DFT results

Compound; Case; Theory; Remark; Result
InCp adsorbed on fluorinated bixbyite In2O3(111), with 10.1 F per nm²; molecular adsorbate, areal density 0.56 nm⁻²; r2SCAN+rVV10; "one of several forms of this termination; a bond of the surface opens"; "adsorption-induced deformation energy of the surface 2.30 eV; adsorbate contribution to the deformation energy 0.55 eV; interaction term of the adsorption energy, with adsorbate and surface in their deformed geometries -4.39 eV; nonlocal vdW term of the adsorption energy -0.32 eV"
AlEt3 adsorbed on a free monolayer of MoS2; molecular adsorbate, areal density 0.72 nm⁻²; r2SCAN+rVV10; -; "adsorption-induced deformation energy of the surface 0.01 eV; adsorbate contribution to the deformation energy 0.07 eV; interaction term of the adsorption energy, with adsorbate and surface in their deformed geometries -0.83 eV; nonlocal vdW term of the adsorption energy -0.52 eV"
SiH₂ adsorbed on hydroxylated α-quartz SiO₂(0001) with 9.7 geminal OH groups per nm²; molecular adsorbate, areal density 0.70 nm⁻²; r2SCAN+rVV10; -; "adsorption-induced deformation energy of the surface 0.59 eV; adsorbate contribution to the deformation energy 0.03 eV; interaction term of the adsorption energy, with adsorbate and surface in their deformed geometries -1.82 eV; nonlocal vdW term of the adsorption energy -0.14 eV; change in zero-point vibrational energy on adsorption 0.14 eV; highest-frequency harmonic mode of the adsorbate 2105 cm^-1"
atomic S adsorbed on bare monoclinic ZrO2(-111); coverage 0.75 per nm²; r2SCAN+rVV10; -; "adsorption-induced deformation energy of the surface 0.65 eV; interaction term of the adsorption energy, with adsorbate and surface in their deformed geometries -3.38 eV; nonlocal vdW term of the adsorption energy -0.18 eV; change in zero-point vibrational energy on adsorption 0.05 eV; highest-frequency harmonic mode of the adsorbate 754 cm^-1"